First-principles data

We ran LAK on r2SCAN geometries on P-doped Si3Ge (P-4m2, 1.56% of Ge sites substituted, 1.9×10²⁰ cm⁻³) (periodically doped ordered alloy, neutral impurities, r2SCAN cell parameters from before doping, excluding SOC) (remark: not checked against measurements) and found that its electron–dopant scattering potential (rms matrix element × cell volume) for states 0.40 Å⁻¹ apart and 0.20 eV from the band edge is 41 eV Å³.

We ran LAK on r2SCAN geometries on SnO2 (P42/mnm) with S on 3.12% of the O sites (1.7×10²¹ cm⁻³) (periodic array of neutral dopants, at the undoped r2SCAN lattice, site symmetry m, no spin-orbit coupling) (remark: not checked against measurements; another form is close in energy, and other methods may prefer it) and found that its electron–dopant scattering potential (rms matrix element × cell volume) for states 0.82 Å⁻¹ apart and 1.90 eV from the band edge is 8 eV Å³.

When the 3C polytype of SiC (F-43m) in which tellurium substitutes for 1.56% of the carbon atoms (7.6×10²⁰ dopants per cm³) (non-SOC calculation, ordered array of neutral impurities, host at its undoped r2SCAN lattice constants) is calculated with TASK on r2SCAN geometries (remark: not checked against measurements), the electron–dopant scattering potential (rms matrix element × cell volume) for states 1.44 Å⁻¹ apart and 0.00 eV from the band edge is 240 eV Å³.

We ran TASK on r2SCAN geometries on R3m InGaZnO4 with 25% of the Ga atoms replaced by Ti (3.1×10²¹ cm⁻³) (crystal with separate Ga and Zn layers, neutral dopants in a periodic supercell, undoped r2SCAN lattice parameters, without SOC) (remark: not checked against measurements; dopant states pin the Fermi level, so the carrier count is an estimate) and found that its electron–dopant scattering potential (rms matrix element × cell volume) for states 1.12 Å⁻¹ apart and 2.69 eV from the band edge is 34 eV Å³.

We ran TASK on r2SCAN geometries on InP (F-43m) with S on 1.56% of the P sites (3.1×10²⁰ cm⁻³) (periodic array of neutral dopants, at the undoped r2SCAN+rVV10 lattice, no spin-orbit coupling) (remark: not checked against measurements) and found that its electron–dopant scattering potential (rms matrix element × cell volume) for states 0.93 Å⁻¹ apart and 0.88 eV from the band edge is 140 eV Å³.

We ran HSE06 on r2SCAN geometries on InGaZnO4 (R3m) with H on 6.25% of the O sites (3.1×10²¹ cm⁻³) (crystal with Ga and Zn in separate layers, periodic array of neutral dopants, site beside 1 Ga and 3 Zn, at the undoped r2SCAN lattice, no spin-orbit coupling) (remark: not checked against measurements) and found that its electron–dopant scattering potential (rms matrix element × cell volume) for states 1.12 Å⁻¹ apart and 2.69 eV from the band edge is 140 eV Å³.

We ran LAK on r2SCAN geometries on Pb-doped Si (Fd-3m, 7.7×10²⁰ cm⁻³, 1.56 at.% substitutional Pb) (non-SOC calculation, ordered array of neutral impurities, host at its undoped r2SCAN lattice constants) (remark: not checked against measurements) and found that its electron–dopant scattering potential (rms matrix element × cell volume) for states 0.58 Å⁻¹ apart and 0.04 eV from the band edge is 30 eV Å³.

We ran HSE06 on r2SCAN geometries on 4H-SiC (P63mc) with a substitutional N concentration of 1.0×10²¹/cm³ (2.08% of Si lattice sites) (periodic supercell, dopant charge state q = 0, h site next to 4 C, undoped r2SCAN cell parameters, site point group 3m, SOC not included) (remark: not checked against measurements; another form is close in energy, and other methods may prefer it) and found that its electron–dopant scattering potential (rms matrix element × cell volume) for states 1.18 Å⁻¹ apart and 0.00 eV from the band edge is 27 eV Å³.

We ran DFT-r2SCAN on ZnO:Mo (P63mc, [Mo] = 1.2×10²¹ cm⁻³, 2.78% of Zn sites) (periodic impurity array (q = 0), undoped r2SCAN latt. params., site sym. 3m, w/o SOC) (remark: not checked against measurements) and found that its electron–dopant scattering potential (rms matrix element × cell volume) for states 0.60 Å⁻¹ apart and 1.05 eV from the band edge is 16 eV Å³.

When 4H-SiC (P63mc) with a substitutional Ge concentration of 1.3×10²¹/cm³ (2.78% of C lattice sites) (periodically repeated neutral dopants, k site coordinated by 4 Si, r2SCAN lattice constants of the pristine host, site symmetry 3m, no SOC) is calculated with DFT-r2SCAN (remark: not checked against measurements; another form is close in energy, and other methods may prefer it), the electron–dopant scattering potential (rms matrix element × cell volume) for states 0.79 Å⁻¹ apart and 0.40 eV from the band edge is 8 eV Å³.

We ran LAK on r2SCAN geometries on InGaZnO4 (R3m) with Sb on 11.1% of the Zn sites (1.4×10²¹ cm⁻³) (crystal with Ga and Zn in separate layers, periodic array of neutral dopants, at the undoped r2SCAN lattice, no spin-orbit coupling) (remark: not checked against measurements) and found that its electron–dopant scattering potential (rms matrix element × cell volume) for states 0.73 Å⁻¹ apart and 1.51 eV from the band edge is 150 eV Å³.

When Sn-doped Si (Fd-3m, 3.9×10²⁰ cm⁻³, 0.781 at.% substitutional Sn) (non-SOC calculation, ordered array of neutral impurities, host at its undoped r2SCAN lattice constants) is calculated with HSE06 on r2SCAN geometries (remark: not checked against measurements), the electron–dopant scattering potential (rms matrix element × cell volume) for states 0.58 Å⁻¹ apart and 0.04 eV from the band edge is 8 eV Å³.

When SnO2 (space group P42/mnm) with 1.04% of the O atoms replaced by Cl (5.7×10²⁰ cm⁻³) (ordered neutral dopants, lattice constants fixed at pristine r2SCAN values, dopant site symmetry mm2, SOC neglected) is calculated with DFT-r2SCAN (remark: not checked against measurements; another form is close in energy, and other methods may prefer it), the electron–dopant scattering potential (rms matrix element × cell volume) for states 0.57 Å⁻¹ apart and 1.07 eV from the band edge is 59 eV Å³.

When InGaZnO4 (space group R3m) with 6.25% Si substitution on the Ga sublattice (7.7×10²⁰ cm⁻³) (crystal with separate Ga and Zn layers, neutral dopants in a periodic supercell, undoped r2SCAN lattice parameters, without SOC) is calculated with DFT-r2SCAN (remark: not checked against measurements), the electron–dopant scattering potential (rms matrix element × cell volume) for states 0.60 Å⁻¹ apart and 1.09 eV from the band edge is 9 eV Å³.

We ran TASK on r2SCAN geometries on InGaZnO4 (R3m) with Al on 25% of the Ga sites (3.1×10²¹ cm⁻³) (crystal with Ga and Zn in separate layers, periodic array of neutral dopants, at the undoped r2SCAN lattice, no spin-orbit coupling) (remark: not checked against measurements) and found that its electron–dopant scattering potential (rms matrix element × cell volume) for states 1.12 Å⁻¹ apart and 2.69 eV from the band edge is 28 eV Å³.

We ran TASK on r2SCAN geometries on Ge (Fd-3m) with Bi on 0.781% of the Ge sites (3.4×10²⁰ cm⁻³) (periodic array of neutral dopants, at the undoped r2SCAN lattice, no spin-orbit coupling, conduction band edge taken at L) (remark: not checked against measurements) and found that its electron–dopant scattering potential (rms matrix element × cell volume) for states 0.96 Å⁻¹ apart and 0.02 eV from the band edge is 51 eV Å³.

When ZnO:I (P63mc, [I] = 2.6×10²¹ cm⁻³, 6.25% of O sites) (non-SOC calculation, ordered array of neutral impurities, host at its undoped r2SCAN lattice constants) is calculated with DFT-r2SCAN (remark: not checked against measurements), the electron–dopant scattering potential (rms matrix element × cell volume) for states 0.60 Å⁻¹ apart and 1.05 eV from the band edge is 100 eV Å³.

When SnO2 (P42/mnm) with S on 2.08% of the O sites (1.1×10²¹ cm⁻³) (periodic array of neutral dopants, at the undoped r2SCAN lattice, site symmetry m, no spin-orbit coupling) is calculated with TASK on r2SCAN geometries (remark: not checked against measurements; another form is close in energy, and other methods may prefer it), the electron–dopant scattering potential (rms matrix element × cell volume) for states 0.65 Å⁻¹ apart and 1.50 eV from the band edge is 23 eV Å³.

We ran DFT-r2SCAN on SiGe (F-43m) with Sn on 1.56% of the Si sites (3.7×10²⁰ cm⁻³) (ordered alloy, periodic array of neutral dopants, at the undoped r2SCAN lattice, no spin-orbit coupling) (remark: not checked against measurements) and found that its electron–dopant scattering potential (rms matrix element × cell volume) for states 0.57 Å⁻¹ apart and 0.04 eV from the band edge is 22 eV Å³.

When the 3C polytype of SiC (F-43m) in which phosphorus substitutes for 0.926% of the carbon atoms (4.5×10²⁰ dopants per cm³) (non-SOC calculation, ordered array of neutral impurities, host at its undoped r2SCAN lattice constants) is calculated with TASK on r2SCAN geometries (remark: not checked against measurements), the electron–dopant scattering potential (rms matrix element × cell volume) for states 1.44 Å⁻¹ apart and 0.00 eV from the band edge is 75 eV Å³.

We ran TASK on r2SCAN geometries on ZnO:Sc (P63mc, [Sc] = 1.2×10²¹ cm⁻³, 2.78% of Zn sites) (non-SOC calculation, ordered array of neutral impurities, host at its undoped r2SCAN lattice constants) (remark: not checked against measurements) and found that its electron–dopant scattering potential (rms matrix element × cell volume) for states 0.60 Å⁻¹ apart and 1.05 eV from the band edge is 27 eV Å³.

When 4H-SiC (P63mc) with a substitutional Bi concentration of 1.0×10²¹/cm³ (2.08% of C lattice sites) (periodic supercell, dopant charge state q = 0, h site next to 4 Si, undoped r2SCAN cell parameters, site point group 3m, SOC not included) is calculated with DFT-r2SCAN (remark: not checked against measurements; another form is close in energy, and other methods may prefer it), the electron–dopant scattering potential (rms matrix element × cell volume) for states 1.18 Å⁻¹ apart and 0.00 eV from the band edge is 100 eV Å³.

We ran DFT-r2SCAN on F-doped In2O3 (Ia-3, 9.5×10²⁰ cm⁻³, 2.08% of O sites substituted) (non-SOC calculation, ordered array of neutral impurities, host at its undoped r2SCAN lattice constants) (remark: not checked against measurements) and found that its electron–dopant scattering potential (rms matrix element × cell volume) for states 0.62 Å⁻¹ apart and 1.21 eV from the band edge is 25 eV Å³.

When GaAs (F-43m) at 6.25% Al occupancy of the Ga site (1.4×10²¹ Al atoms per cm³) (non-SOC calculation, ordered array of neutral impurities, host at its undoped r2SCAN lattice constants) is calculated with HSE06 on r2SCAN geometries (remark: not checked against measurements), the electron–dopant scattering potential (rms matrix element × cell volume) for states 1.11 Å⁻¹ apart and 0.41 eV from the band edge is 35 eV Å³.

When ZnO (P63mc) with B on 6.25% of the Zn sites (2.6×10²¹ cm⁻³) (periodic array of neutral dopants, at the undoped r2SCAN lattice, no spin-orbit coupling) is calculated with TASK on r2SCAN geometries (remark: not checked against measurements), the electron–dopant scattering potential (rms matrix element × cell volume) for states 0.60 Å⁻¹ apart and 1.05 eV from the band edge is 92 eV Å³.

We ran HSE06 on r2SCAN geometries on ZnO (P63mc) with Ga on 6.25% of the Zn sites (2.6×10²¹ cm⁻³) (periodic array of neutral dopants, at the undoped r2SCAN lattice, no spin-orbit coupling) (remark: not checked against measurements) and found that its electron–dopant scattering potential (rms matrix element × cell volume) for states 0.60 Å⁻¹ apart and 1.05 eV from the band edge is 59 eV Å³.

We ran HSE06 on r2SCAN geometries on SnO2:Nb (P42/mnm, 6.25% of the Sn sublattice, [Nb] = 1.7×10²¹ cm⁻³) (non-SOC calculation, ordered array of neutral impurities, host at its undoped r2SCAN lattice constants) (remark: not checked against measurements) and found that its electron–dopant scattering potential (rms matrix element × cell volume) for states 0.82 Å⁻¹ apart and 1.90 eV from the band edge is 46 eV Å³.

When cubic SiC (3C, F-43m) with 3.12% of the carbon atoms replaced by germanium (1.5×10²¹ cm⁻³) (non-SOC calculation, ordered array of neutral impurities, host at its undoped r2SCAN lattice constants) is calculated with TASK on r2SCAN geometries (remark: not checked against measurements), the electron–dopant scattering potential (rms matrix element × cell volume) for states 1.44 Å⁻¹ apart and 0.00 eV from the band edge is 68 eV Å³.

We ran TASK on r2SCAN geometries on InAs (F-43m) with Si on 3.7% of the In sites (6.6×10²⁰ cm⁻³) (periodic array of neutral dopants, at the undoped r2SCAN+rVV10 lattice, no spin-orbit coupling) (remark: not checked against measurements) and found that its electron–dopant scattering potential (rms matrix element × cell volume) for states 0.60 Å⁻¹ apart and 1.21 eV from the band edge is 250 eV Å³.

We ran LAK on r2SCAN geometries on In-doped β-Ga2O3 (C2/m, 4.17% of Ga sites substituted, 1.6×10²¹ cm⁻³) (dopants: neutral and periodic, site neighbors: 6 O, lattice: undoped r2SCAN, site symmetry: m, SOC: off) (remark: not checked against measurements) and found that its electron–dopant scattering potential (rms matrix element × cell volume) for states 0.67 Å⁻¹ apart and 1.21 eV from the band edge is 3 eV Å³.

We ran HSE06 on r2SCAN geometries on SnO2:Hf (P42/mnm, 6.25% of the Sn sublattice, [Hf] = 1.7×10²¹ cm⁻³) (non-SOC calculation, ordered array of neutral impurities, host at its undoped r2SCAN lattice constants) (remark: not checked against measurements) and found that its electron–dopant scattering potential (rms matrix element × cell volume) for states 0.82 Å⁻¹ apart and 1.90 eV from the band edge is 49 eV Å³.

We ran HSE06 on r2SCAN geometries on InAs (F-43m) with Se on 3.7% of the As sites (6.6×10²⁰ cm⁻³) (periodic array of neutral dopants, at the undoped r2SCAN+rVV10 lattice, no spin-orbit coupling) (remark: not checked against measurements) and found that its electron–dopant scattering potential (rms matrix element × cell volume) for states 0.60 Å⁻¹ apart and 1.21 eV from the band edge is 88 eV Å³.